{"compound": "dissociative electron ionisation of an isolated Cu(NH2)2 molecule into Cu(NH2)⁺, neutral NH2 and 2 outgoing electrons", "method": "PBE0-D3(BJ)//ωB97X-D3(BJ)", "remark": "not checked against measurements; the double hybrid and the other functionals disagree", "thermochemical threshold energy at 0 K [eV]": 10.65}
{"compound": "zircon-type hafnium silicate", "system": "molybdenum incorporated on the silicon sublattice", "method": "DD-RSH-CAM", "remark": "a further charge may be stable; the carriers may be the host's own; a charge may not be stable", "lowest stable charge [e]": -4}
{"compound": "clean copper (111) surface", "system": "reaction Hf(NMe2)4 → C8H23HfN4* + H* (by C-H scission; Hf(NMe2)4 = tetrakis(dimethylamido)hafnium) at a full inhibitor layer of butylamine (bound by BuNH2 → C4H10N* + ½ H2; 6.1 per nm²), less one molecule per cell,, 1.48 nm² supercell, gas pressure 10 Pa", "method": "transition-state theory on r²SCAN+rVV10", "remark": "not checked against measurements; with estimated vibrations", "log10 of the prefactor of the reaction from the adsorbed state in s⁻¹ (250 °C)": 9.9, "log10 of the rate constant of the reaction from the adsorbed state in s⁻¹ (250 °C)": -15.1}
{"compound": "rutile tin dioxide", "space_group": "P42/mnm", "system": "tin vacancies, charge -4, defect conc. 1E20 cm-3, w/o free-carrier scattering", "method": "PBEsol (partly with r²SCAN force constants) + T-matrix and Boltzmann transport", "remark": "the same calculation in r2SCAN missed its lab check on dopants that give free carriers; the defect's scattering is probably a little low; the change in the bonds probably reaches beyond the atoms calculated; a lower structure may have been missed; this charge state may not be the stable one", "mean phonon-defect scattering rate (1.5 THz) [ns⁻¹]": 12, "mean phonon-defect scattering rate (2 THz) [ns⁻¹]": 61, "mean phonon-defect scattering rate (3 THz) [ns⁻¹]": 140, "mean phonon-defect scattering rate (4 THz) [ns⁻¹]": 210, "mean phonon-defect scattering rate (6 THz) [ns⁻¹]": 170, "mean phonon-defect scattering rate (8 THz) [ns⁻¹]": 150}